Calculated properties

crystal & space group & system & functional & remark & result \\
\hline
CoSi & P2$_{1}$3, cubic & freestanding (100) thin film (t = 1.1 nm), 20 atomic layers, both surfaces Co/Si-terminated and cleaved 1.32 Å above the next Co/Si layer & r2SCAN & not checked against measurements; magnetic here, unlike the bulk, perhaps spuriously & excess energy over the bulk crystal (0 K) 0.310 eV/atom; excess energy per nominal surface area (0 K) 2.58 J/m² \\
Ir & Fm$\bar{3}$m, cubic & freestanding (110) thin film (t = 0.95 nm), number of atomic layers N = 7 & RPBE on rescaled r2SCAN geometries & not checked against measurements & excess energy over the bulk crystal (0 K) 0.501 eV/atom; excess energy per nominal surface area (0 K) 2.63 J/m² \\
Al$_{2}$Cu & I4/mcm, tetragonal & freestanding 0.6-nm-diameter nanowire oriented along the [100] direction, wire stoichiometry Al$_{8}$Cu$_{4}$, 12 atoms in the 1D unit cell & PBEsol on rescaled r2SCAN geometries & not checked against measurements; partly reconstructed from the ideal cut & excess energy over the bulk crystal (0 K) 0.960 eV/atom; excess energy per nominal surface area (0 K) 1.61 J/m² \\
Pt & Fm$\bar{3}$m, cubic & freestanding (111) thin film (t = 1.13 nm), number of atomic layers N = 5 & RPBE on rescaled PBEsol geometries & not checked against measurements & excess energy over the bulk crystal (0 K) 0.223 eV/atom; excess energy per nominal surface area (0 K) 1.30 J/m² \\
MoSi$_{2}$ & I4/mmm, tetragonal & freestanding 1.26-nm-diameter nanowire oriented along the [100] direction, wire stoichiometry Mo$_{10}$Si$_{20}$, 30 atoms in the 1D unit cell & r2SCAN & not checked against measurements & excess energy over the bulk crystal (0 K) 0.654 eV/atom; excess energy per nominal surface area (0 K) 2.47 J/m² \\
AlPt & P2$_{1}$3, cubic & freestanding 1.46-nm-diameter nanowire oriented along the [111] direction, wire stoichiometry Al$_{49}$Pt$_{49}$, 98 atoms in the 1D unit cell & r2SCAN & not checked against measurements & excess energy over the bulk crystal (0 K) 0.519 eV/atom; excess energy per nominal surface area (0 K) 2.10 J/m² \\
Ta & Im$\bar{3}$m, cubic & freestanding (100) thin film (t = 1.82 nm), number of atomic layers N = 11 & r2SCAN & not checked against measurements & excess energy over the bulk crystal (0 K) 0.330 eV/atom; excess energy per nominal surface area (0 K) 2.66 J/m² \\
AlRu & Pm$\bar{3}$m, cubic & freestanding (111) thin film (t = 0.78 nm), 9 atomic planes thick, aluminum outermost on each side & RPBE on rescaled r2SCAN geometries & not checked against measurements & excess energy over the bulk crystal (0 K, surplus atoms referred to Al metal) 0.367 eV/atom; excess energy per nominal surface area (0 K, surplus atoms referred to Al metal) 1.68 J/m² \\